First-principles data

Ca4HfN4 (space group P-1, triclinic) by DFT-r2SCAN → formation energy -1.35 eV atom⁻¹